The ligand transfer F* + SiCl2(CH3)2 → Cl* + SiFCl(CH3)2, which hands Cl to the added Zn atom (originally bonded to 5 F) on ZnF2(110) with one added ZnF2 unit (1.65 nm² cell) was studied in r2SCAN+rVV10 (remark: the product has a lower form), where its d(Cl–Zn) of the new bond in the product equals 2.09 angstrom.